Within evGW0 from r2SCAN, Li₂SiN₂ (space group I4̄2d, tetragonal) is found to have a minimum direct band gap (evGW0) of 6.25 eV.
Within evGW0 from r2SCAN, HfSiO4 (space group I41/amd) is found to have a minimum direct band gap (evGW0) of 8.96 eV.